At the MS1 level, the Ti-Ag-Al compound Ti4AgAl5 [P4/mmm] shows a density of states within about 0.2 eV of the Fermi level of 0.628 states/eV per atom.

According to HSE12, tantalum vanadium cobalt germanide (TaV3Co4Ge4) [Cm] has a theoretical band gap of 0.00 eV.

At the PBEsol+DMFT level, the Pd-Ni compound PdNi5 [P-62m] shows a largest lasting moment of a d shell in the paramagnet of 0.403 μB, a largest instantaneous moment of a d shell of 1.044 μB and a mass enhancement of the quasiparticles of 2.494.

At the r2SCAN+D3(BJ) level, HfZr3S3Se5 [Cm] shows a volume of 24.5 Å³/atom.

According to DFT (r2SCAN), HfTiNi2Cu2In2 [P-4m2] (P-4m2 ordering, 100% unlike pairs) has a density of states within about 0.4 eV of the Fermi level of 0.472 states/eV per atom.

At the hybrid DFT (HSE06) level, SrB2S4 [R-3] (under biaxial strain of +3% in the (0001) plane, other dimensions fixed) (remark: doubtful) shows a mean electron mass of 1.38 m_e.

At the HSE03 level, disodium peroxide (NaO) [Cmce] shows a theoretical band gap of 4.11 eV.

At the DFT (LDA) level, Zr4P3O [Cmmm] (remark: doubtful: it includes the strain energy of another functional's geometry) shows an energy of formation of -1.70 eV/atom.

According to hybrid DFT (HSE06), TiNiGe half-Heusler (uniaxial strain ε = +1.6% along [111]) has a theoretical smallest direct gap of 1.748 eV, a hole mass (harmonic mean over directions) of 0.717 m_e, an energy relative to the unstrained cell of 3.021 meV/atom and a uniaxial stress, positive in tension of 4.097 GPa.

At the DFT (r2SCAN) level, the Co-Pt-Pd-Ni compound Co3Pt2Pd2Ni [P-4m2] shows a volume of 13.2 Å³/atom.

At the LAK level, Ba4SrMgN2Bi2 [Cmmm] shows a theoretical band gap of 0.00 eV.

At the PET-MAD-S 1.6 (machine-learned potential) level, the Hf-Ti-Cu compound HfTiCu [P4/nmm] (remark: without LO-TO splitting) shows a top optical phonon of 275 cm-1.

According to PET-OMat-S (machine-learned potential), Hf3Zr3CoSb2 [P-62m] has a lowest optical phonon at the zone centre (negative if imaginary) of 82.51 cm⁻¹.

At the DFT-PBEsol level, zirconium osmium silicide (Zr2OsSi2) [C2/m] shows an energy of formation of -0.90 eV/atom.

When Lu2Si2O7 (C2/m) is measured, the refractive index is 1.74 (Ce-doped). According to HSE06+BSE, lutetium disilicate (Lu2Si2O7) [C2/m] (at p = 3 GPa) (remark: doubtful) has a binding energy of the lowest direct exciton of 1.097 eV, an energy of the lowest bright exciton of 5.482 eV and a refractive index at 589 nm with excitons of 1.845.

According to DFT-PBEsol, magnesium lead tin selenide (MgPbSnSe3) [P3m1] (remark: without LO-TO splitting) has a top optical phonon of 226 cm-1.

According to DD-r2SCANH, In3AlP3As [P3m1] has a theoretical band gap of 1.51 eV.

At the hybrid DFT (HSE06) level, Pb2YNbO6 [C2/m] (+2.4% biaxial strain in the (001) plane, other dimensions held) shows a mean distance to the nearest neighbour of 2.147 Å, a shortest distance from Y to its first shell of neighbours of 2.288 Å and a longest distance from Y to its first shell of neighbours of 2.290 Å.

According to vdW-DF-C09, rubidium copper bromide (Rb2CuBr7) [I4/mmm] (remark: doubtful: it includes the strain energy of another functional's geometry) has an energy of formation of -1.14 eV/atom.

At the DFT-PBEsol level, FeRuZn6 [Cmcm] (+2.25% shear strain between [010] and [001]) shows a density of states within about 0.4 eV of the Fermi level of 0.360 states/eV per atom, a largest spin moment on one atom of 2.058 μB, an energy relative to the unstrained cell of 1.800 meV/atom and a shear stress of 1.969 GPa.

According to r2SCAN+SOC, C8H8Br4 [P21/c] (at p = 0.5 GPa) (remark: doubtful) has a mean electron mass of 2.29 m_e.

Experimentally, PuAl2 (Fd-3m) has a formation enthalpy of -140 kJ/mol. At the optB86b-vdW level, the Pu-Al compound PuAl2 [Cmmm] (remark: doubtful: it includes the strain energy of another functional's geometry) shows an energy of formation of -0.44 eV/atom.

According to DFT (r2SCAN), Sr3MnO [Pm-3m] (remark: doubtful) has a spin polarisation near the Fermi level of 43.62 %.

At the hybrid DFT (HSE06) level, MnCr2SiSe6 [R3] (+1% equibiaxial strain in (0001)) shows a volume of 20.7 Å³/atom.